At the PET-MAD-S 1.6 (machine-learned potential) level, GeSi3C3Sn [Cm, #8] shows a G_VRH of 110.2 GPa, a polycrystalline Young's modulus (Hill) of 265.8 GPa, a Poisson's ratio from the Hill-averaged bulk and shear moduli of 0.206, a HV (empirical estimate) of 16.64 GPa, a polycrystalline P-wave velocity of 7.972 km/s and an aggregate shear-wave velocity VS of 4.852 km/s.
According to PBE, ordered Sn0.5Si0.5C [P63mc, #186] has a G_VRH of 115.6 GPa, a polycrystalline Young's modulus (Hill) of 278.7 GPa, a single-crystal elastic constant C11 of 319.2 GPa and a single-crystal elastic constant C12 of 86.57 GPa.
According to SevenNet-l3i5 (machine-learned potential), TiV3O8 [P2/m, #10] has a G_VRH of 88.36 GPa, a polycrystalline Young's modulus (Hill) of 234.4 GPa and a Poisson's ratio from the Hill-averaged bulk and shear moduli of 0.327.
According to MACE-MPA-0+D3(BJ) (machine-learned potential), HfZrN2O [Cm] has a G_VRH of 79.45 GPa, a polycrystalline Young's modulus (Hill) of 211.0 GPa, a largest normal-mode wavenumber at the simulation cell's Brillouin-zone center of 739.9 cm^-1, an E_mix (ref. Hf2N2O and Zr2N2O, both Cm) of -1.39 meV/atom, a Poisson's ratio from the Hill-averaged bulk and shear moduli of 0.328 and a polycrystalline P-wave velocity of 5.969 km/s.
At the PET-MAD-S 1.6+D3(BJ) (machine-learned potential) level, MgSn2Br6 [P-31m, #162] shows a G_VRH of 12.09 GPa, a polycrystalline Young's modulus (Hill) of 32.30 GPa, a single-crystal elastic constant C11 of 44.94 GPa, a single-crystal elastic constant C12 of 25.00 GPa, a single-crystal elastic constant C13 of 27.63 GPa and a single-crystal elastic constant C33 of 45.02 GPa.
At the EAM (force field) level, L10 AgAu [P4/mmm, #123] shows a G_VRH of 34.50 GPa, a polycrystalline Young's modulus (Hill) of 95.48 GPa and a mixing energy relative to Ag and Au in the Fm-3m structure of 1.001 meV/atom.
According to PET-OMAD-S+D3(BJ) (machine-learned potential), ZrPtS2Se2 [Pm] has a G_VRH of 28.18 GPa, a polycrystalline Young's modulus (Hill) of 71.76 GPa and a Poisson's ratio from the Hill-averaged bulk and shear moduli of 0.273.
At the PET-MAD-S 1.6 (machine-learned potential) level, SnSi5Ge5C [Pm, #6] shows a G_VRH of 47.38 GPa, a polycrystalline Young's modulus (Hill) of 118.9 GPa, a largest normal-mode wavenumber at the simulation cell's Brillouin-zone center of 707.9 cm^-1, an E_mix (ref. SnSi5Ge6 and SnSi5C6, both Pm) of 184.2 meV/atom, a Poisson's ratio from the Hill-averaged bulk and shear moduli of 0.255 and a HV (empirical estimate) of 7.154 GPa.
At the PET-OMat-S (machine-learned potential) level, Fe2CoNi3 [C2, #5] shows a G_VRH of 77.74 GPa and a polycrystalline Young's modulus (Hill) of 204.7 GPa.
According to PET-OMAD-S (machine-learned potential), ordered Ta0.5Nb0.5N [C2, #5] has a G_VRH of 192.1 GPa, a polycrystalline Young's modulus (Hill) of 476.2 GPa, a largest normal-mode wavenumber at the simulation cell's Brillouin-zone center of 557.1 cm^-1, a Poisson's ratio from the Hill-averaged bulk and shear moduli of 0.239, a polycrystalline P-wave velocity of 6.910 km/s and an aggregate shear-wave velocity VS of 4.044 km/s.
According to rigid-ion Morse (force field), BaSrZr2O6 [I-42m, #121] has a G_VRH of 97.78 GPa, a polycrystalline Young's modulus (Hill) of 243.2 GPa, a single-crystal elastic constant C11 of 252.7 GPa, a single-crystal elastic constant C12 of 99.60 GPa, a single-crystal elastic constant C13 of 87.89 GPa and a single-crystal elastic constant C33 of 387.3 GPa.
According to MACE-MPA-0 (machine-learned potential), ordered Si0.5Ge2.5N4 [I-4, #82] has a G_VRH of 95.36 GPa, a polycrystalline Young's modulus (Hill) of 244.6 GPa, a largest normal-mode wavenumber at the simulation cell's Brillouin-zone center of 830.9 cm^-1 and an E_mix (ref. Si3N4 and Ge3N4, both I-43d) of 8.634 meV/atom.
At the PET-OMAD-S (machine-learned potential) level, Pb3Cd2S3Te2 [R3m] shows a G_VRH of 20.10 GPa, a polycrystalline Young's modulus (Hill) of 53.82 GPa, a single-crystal elastic constant C11 of 79.60 GPa, a single-crystal elastic constant C12 of 44.78 GPa, a single-crystal elastic constant C13 of 44.26 GPa and a single-crystal elastic constant C33 of 76.20 GPa.
According to PET-MAD-S 1.6+D3(BJ) (machine-learned potential), SrCaSbI [P4/mmm] has a G_VRH of 24.85 GPa, a polycrystalline Young's modulus (Hill) of 60.41 GPa and a Poisson's ratio from the Hill-averaged bulk and shear moduli of 0.216.
According to SevenNet-0 (machine-learned potential), ordered Hf0.75Zr0.25N [Imm2, #44] has a G_VRH of 107.9 GPa, a polycrystalline Young's modulus (Hill) of 285.1 GPa, a Poisson's ratio from the Hill-averaged bulk and shear moduli of 0.321, a polycrystalline P-wave velocity of 5.850 km/s, an aggregate shear-wave velocity VS of 3.002 km/s and a θD from elastic constants of 439.2 K.
At the MACE-MPA-0 (machine-learned potential) level, AlVC2 [P3m1, #156] shows a G_VRH of 56.94 GPa, a polycrystalline Young's modulus (Hill) of 152.4 GPa, a single-crystal elastic constant C11 of 290.4 GPa, a single-crystal elastic constant C12 of 206.7 GPa, a single-crystal elastic constant C13 of 81.28 GPa and a single-crystal elastic constant C33 of 187.4 GPa.